First-principles data

| Crystal | Symmetry | System | Theory | Remark | Result | experiment |
|---|---|---|---|---|---|---|
| WFe₅Si₄ | P4/mmm, No. 123 | - | MACE-MPA-0 (machine-learned potential) | - | formation energy -0.40 eV/atom | - |
| In₂La₆CO | Fm3̄m, No. 225 | Sc replacing In, 1-in-8 replacement | SCAN+rVV10 | doubtful: it includes the strain energy of another functional's geometry | substitution energy 2.86 eV | - |
| BaFe2H6 | P6/mmm | - | GAM | - | mean density of states in a window of roughly ±0.2 eV centred on E_F 0.238 states/eV per atom; spin polarisation near the Fermi level -64.53 %; maximum site-projected spin moment 2.650 μ_B | - |
| W₄Nb₃Ta | I4mm, No. 107 | - | WC | doubtful: it includes the strain energy of another functional's geometry | mixing energy relative to NbW and TaW in the P4/nmm structure -0.521 meV/atom | - |
| K2AuCoO4 | Amm2 | (010) surface, 4.4 Å film | HSE06 hybrid DFT | - | valence band maximum below the vacuum level 4.58 eV | - |
| CuRh₅Sc₂B₂ | P4/mbm, No. 127 | Ga replacing B, 1-in-8 replacement | DFT (PBEsol) | - | mean density of states in a window of roughly ±0.4 eV centred on E_F 0.502 states/eV per atom | - |
| La2AlSi | P21/m | - | DFT (PBEsol) | - | mean density of states in a window of roughly ±0.2 eV centred on E_F 0.907 states/eV per atom; Hill-averaged shear modulus G_H 23.78 GPa; Young's modulus (Voigt–Reuss–Hill average) 62.76 GPa; VRH Poisson's ratio 0.319; polycrystalline longitudinal sound velocity 4.138 km s⁻¹; S-wave velocity of the polycrystalline material 2.132 km s⁻¹ | - |
| Bi₂MgO₆ | P4₂/mnm, No. 136 | Sb replacing Bi, 1-in-8 replacement | optB88-vdW | doubtful: it includes the strain energy of another functional's geometry | substitution energy -2.17 eV | - |
| Sc₂PAs | R3̄m, No. 166 | neutral Li interstitial defect, 28-atom supercell, referenced to the pure elements | DFT (PBEsol) | - | ΔE_f 0.65 eV | - |
| AuCsTeSe₂(001) | C2/c, No. 15 | 7.3 Å thick film | DFT (PBEsol) | - | surface energy σ 0.12 J/m² | - |
| SnGe₄S₄Se | Cm, No. 8 | - | r2SCAN+rVV10 | - | theoretical largest energy gap near the Fermi level 0.261 eV; theoretical energy gap between occupied and unoccupied states 0.261 eV | - |
| In3AlN2As2 | Cm | Ge substituting for In (next to 1 N), 1 in 12 | HSE06 hybrid DFT | - | mean density of states in a window of roughly ±0.4 eV centred on E_F 0.070 states/eV per atom | - |
| HfZr5C5 | P-1 | neutral Zr vacancy (site 1 of 3), 33-atom cell | HSE06 hybrid DFT | - | mean density of states in a window of roughly ±0.4 eV centred on E_F 0.232 states/eV per atom | - |
| V3Mo | Fm-3m | (110) surface, 4.2 Å film | HSE06 hybrid DFT | - | mean density of states in a window of roughly ±0.2 eV centred on E_F 1.224 states/eV per atom | - |
| ThCrS3 | Pnma | - | TM | not the ground state | net magnetic moment μ 0.40 μ_B/atom | - |
| SnV₄C₂Se | P6̄m2, No. 187 | - | SevenNet-l3i5 (machine-learned potential) | - | compression modulus 160 GPa | - |
| SnCSi₆ | I2₁2₁2₁, No. 24 | - | PET-MAD-S 1.6 (machine-learned potential) | - | formation energy 0.23 eV/atom | - |
| NaO₄I(001) | C2/c, No. 15 | 5.9 Å thick film | r2SCAN meta-GGA | - | surface energy σ 0.25 J/m² | - |
| VTi₂O₆ | P4₂/mnm, No. 136 | - | PBEsol+SOC | - | maximum site-projected spin moment 0.828 μ_B; max. abs. orbital moment on a single atom 0.029 μ_B | - |
| Zn₄MgSe₄Te(010) | Cm, No. 8 | 8.2 Å thick film | r2SCAN+D3(BJ) | - | surface energy σ 0.53 J/m² | - |
| AuAg | Imma | (001) surface, 10.1 Å film | r2SCAN meta-GGA | - | surface energy σ 1.03 J/m² | - |
| Ga₆Cu₂As₃PTe₄ | Fmm2, No. 42 | - | HSE06 hybrid DFT | - | formation energy -0.43 eV/atom | - |
| Ca2Y3S6 | C2/m | Cl substituting for S (site 2 of 2), 1 in 18 | HSE06 hybrid DFT | - | substitution energy 1.08 eV | - |
| Ni₂VGe | - | (010) film, thickness ≈ 8 Å, indices referred to the ordered cell, Pd substituted for the outermost Ni | HSE06 hybrid DFT | - | theoretical band gap 0.00 eV | - |
| SiGe | Pnnm | Sb substituting for Ge, 1 in 16 | r2SCAN meta-GGA | - | theoretical largest energy gap near the Fermi level 0.757 eV; theoretical energy gap between occupied and unoccupied states 0.000 eV | Si0.5Ge0.5 (alloy, amorphous): optical gap = 1.43 eV (film, hydrogenated a-Si,Ge:H, about 50 at.% Ge, magnetron sputtered, Tauc plot) |
| LuCuZnAs2 | P3m1 | (11-20) surface, 6.0 Å film | DFT (PBEsol) | - | surface energy σ 1.02 J/m² | - |
| Al8PNAs2Bi2Sb2 | Pm | - | PET-OMAD-S (machine-learned potential) | - | compression modulus 40 GPa | - |
| Zn₄HgSeTe₄(112̄0) | R3m, No. 160 | 8.6 Å thick film | r2SCAN meta-GGA | - | electron affinity (EA) 3.69 eV | - |
| Sc4Ni6SiGe | P-3m1 | - | TM | doubtful: it includes the strain energy of another functional's geometry | mixing energy relative to Sc₂Ni₃Si and Sc₂Ni₃Ge in the P63/mmc structure -1.068 meV/atom | - |
| MgCrP2O7 | C2 | As substituting for P, 12.5% As | PBEsol+DMFT | - | max. long-lived d moment (PM state) 3.928 μ_B; maximum equal-time d-shell moment 3.967 μ_B | - |
| Al₄Ni₂CoRu | P4/mmm, No. 123 | In replacing Ru, 1-in-4 replacement | PBEsol+DMFT | - | max. long-lived d moment (PM state) 0.341 μ_B; maximum equal-time d-shell moment 1.369 μ_B | - |
| Mg3HfPd4 | P4/mmm | - | DFT (PBEsol) | - | lowest Γ-point phonon frequency excluding acoustic modes (imaginary reported as negative) 59.88 cm^-1 | - |